Computed values

We ran derived from HSE06, and from the study of self-trapping (r2SCAN, with the carrier's self-interaction removed), with any spin-orbit correction on Y2O4 [#12] and found that its computed band gap (including any spin-orbit correction) minus the self-trapped hole level depth is 3.73 eV.

We ran r2SCAN meta-GGA on Co2PuSi2 [#139] and found that its computed VBM–CBM gap is 0.0 eV.

We ran r2SCAN+rVV10 on Bi2Pd3S2 [#12] and found that its K0 is 68 GPa.

When CaPt5As [R-3] is calculated with r2SCAN meta-GGA, the volume per atom is 17 A^3/atom.

We ran r2SCAN meta-GGA on the (130) facet of Sc20O19 [#87] and found that its surface energy σ is 1.2 J/m2.

We ran r2SCAN meta-GGA on Hf16FeZn15O48 [#1] (remark: the magnetic order is undecided) and found that its magnetic moment is 0.1 μB/atom.

We ran r2SCAN+rVV10 on HfSc4N4 [#166] (face: (0 0 1)) and found that its surface energy γ of the (001) face with its energetically favored termination is 1.77 J/m2 and its Φ_(001) (most stable termination) is 4.59 eV.

We ran r2SCAN meta-GGA on the (115) facet of Ni2NdSrGe4 [#38] (non-spin-polarized) and found that its surface energy σ is 1.1 J/m2.

When the (011) facet of Cu2TlO2 [#74] is calculated with r2SCAN meta-GGA (remark: may be polar), the surface energy σ is 0.7 J/m2.

When the (100) facet of L10 titanium aluminide is calculated with r2SCAN meta-GGA, the E_vac − EF is 4.4 eV.

When SrCuSF [P4/nmm] is calculated with the study of doping limits (r2SCAN+rVV10, against HSE06's band edges), the n-type Fermi-level limit below EC is 1.93 eV.

When Bi2Mg2Ba [#164] is calculated with HSE06 hybrid DFT, the computed min. direct gap is 1.06 eV and the computed E_gap with SO coupling is 0.42 eV.

We ran r2SCAN meta-GGA on CrScC2 [#194] and found that its formation energy is -0.4 eV per atom.

When a Si_i center in rutile (titanium dioxide) is calculated with r2SCAN, against HSE06's band edges, the distance of the deepest charge transition level from the closer band edge is 0.13 eV.

When Zn3BeS4 [R3m] is calculated with r2SCAN+rVV10, the density is 3.82 g/cc, the energy relative to the most stable decomposition products is 35 meV/atom and the cohesive energy of the solid is 3.65 eV per atom.

When calcium nitride bromide [#166] is calculated with r2SCAN meta-GGA, the magnetic moment is 0.0 μB/atom.

When the (021) facet of In7Cu8SbSe8S8 [#5] is calculated with r2SCAN meta-GGA, the surface energy σ is 0.4 J/m2.

We ran r2SCAN+rVV10 on the (01-18) facet of Sb2Se2S [#160] and found that its surface energy σ is 0.3 J/m2.

We ran r2SCAN meta-GGA on AgNiPd2O6 [Cmmm] and found that its formation energy is -0.6 eV per atom.

When SnCrSbO6 [#102] is calculated with HSE06 hybrid DFT (remark: the magnetic order is undecided), the magnetic moment is 0.0 μB/atom.

We ran r2SCAN meta-GGA on Co8Sr8O23 [#139] and found that its volume per atom is 11 A^3/atom.

When β-arsenic telluride [#166] is calculated with rev-vdW-DF2, the magnetic moment is 0.0 μB/atom.

We ran r2SCAN meta-GGA on zinc tungstate [#13] and found that its density is 7.90 g/cc, its energy relative to the most stable decomposition products is -55 meV/atom and its cohesive energy of the solid is 5.59 eV per atom. When it is measured, the density is 7.87 g/cm³.

We ran r2SCAN+rVV10 on the (0001) facet of NaGeP [#186] and found that its surface energy σ is 0.7 J/m2.